Calculated properties

Task: estimate the PBE0-D3(BJ)/SMD//B3LYP-D4 result for the aqueous oxidation of the Si-H bond of SiH$_{2}$(GeH$_{3}$)-H (a SiGe cluster model) by H$_{2}$O$_{2}$ with HF (3 further explicit waters, etchant at 1 mol/L, its parts already together, multistep oxidation) (remark: this method missed its lab check).
Answer: free energy of the pre-reaction complex with respect to the isolated reactants at 25 °C 24.4 kJ mol⁻¹, relative Gibbs free energy of TS1 (Si-O bond forming and 4 H transfers, 25 °C, separated reactants set to zero) 108.7 kJ mol⁻¹, free energy of the adduct intermediate relative to the isolated reactants at 25 °C 101.2 kJ mol⁻¹, G(TS2) − G(separated reactants) at 25 °C (TS2: H–O formation, Si–H and O–O cleavage) 125.4 kJ mol⁻¹ and ΔG$_{PC}$ relative to isolated reactants (T = 25 °C) -396.5 kJ mol⁻¹

Q: What does r2SCAN on HSE06 geometries give for the Mn$_{Ga}$-S$_{N}$ associate in wurtzite gallium mononitride (charge 0, spin 5/2, about Cs symmetry, nucleus: Ga with 4 N at 1.91 to 1.96 Å, 3.22 Å from the atom with the most spin, mean of 2 alike)?
A: The ⁶⁹Ga quadrupole coupling constant is -9.31 MHz and the site spin magnetisation (Voronoi-cell integration) is 0.009 electrons.

Task: estimate the HSE06 (partly with r2SCAN force constants) + T-matrix and Boltzmann transport result for Cr$_{i}$ in 4H-carborundum (4H polytype, charge +1, 1 unpaired electron, no free-carrier scattering, 1e20 defects/cm³, averaged over directions) (remark: the same calculation in r2SCAN missed its lab check on dopants that give free carriers; the defect's scattering is probably a little low; leaves out scattering by the defect's spin or reorientation).
Answer: κ$_{lat}$ at 300 K with boundary scattering (L = 20 nm) 25.0 W/m-K, κ$_{lat}$ at 300 K with boundary scattering (L = 100 nm) 55.8 W/m-K and κ$_{lat}$ at 300 K with boundary scattering (L = 1000 nm) 115 W/m-K

Q: What does HSE06//r2SCAN+rVV10 give for the removal of one surface atom as SiI(g) on Si(110), with one H on each top Si atom, after replacing 4.8 H per nm² by I (1.25 nm² cell) (remark: not checked against measurements; an upper bound)?
A: The energy cost of removal at the easiest site found, with any ligands abstracted from the surface is 4.84 eV.

Q: What does ωB97M-V/SMD//B3LYP-D4 give for the aqueous cleavage of the Si-O bond of SiH(SiH3)2-OH (a cluster model of silicon) by F⁻ (3 further explicit waters, etchant at 1 mol/L, associative path) (remark: this method missed its lab check; in ωB97M-V/SMD it lies below a neighboring minimum, so is no barrier from that side)?
A: The relative Gibbs energy of TS2 at 25 °C (Si-O cleavage and 2 H transfers, separated reactants set to zero) is 81.2 kJ mol⁻¹.

Task: estimate the HSE06 hybrid DFT result for Zn on Al's site near the interface of amorphous Al2O3 on amorphous InGa3Zn2O8 (2.0 Å into the amorphous Al2O3 from interface 2, at a site bonded to 4 O) (remark: one site in one model).
Answer: total spin magnetic moment (q = -1) 0.00 μB, shortest bond distance from the Zn atom, to a neighbouring O, charge state -1 1.881 Å and IAO charge of the Zn atom, charge state -1 1.55 e

Q: What does r2SCAN+rVV10//rev-vdW-DF2 give for the reaction Ir(CH2CHCH2)(CO)3* → Ir(CO)3* + CH2CHCH2* on Ir(211) precovered with 7.7 NH per nm² (1.82 nm² cell) (remark: the same calculation in rev-vdW-DF2 missed its lab check on clean surfaces' barriers; the barrier may be far too high, as the path may not begin at the reactant's lowest pose)?
A: The apparent activation barrier, referenced to the gas-phase reactant is -2.75 eV and the change in transition-state energy from the clean surface, with both energies relative to the gas is 1.64 eV.

Q: What does r2SCAN meta-GGA give for Be$_{C}$ in silicon carbodiimide nitride in Aea2 (remark: the spin is unsure)?
A: The no. of unpaired electrons for defect charge +4 is 0.0, the no. of unpaired electrons for defect charge +3 is 1, the no. of unpaired electrons for defect charge +2 is 0.0, the no. of unpaired electrons for defect charge 0 is 2, the no. of unpaired electrons for defect charge -1 is 1 and the no. of unpaired electrons for defect charge -2 is 0.0.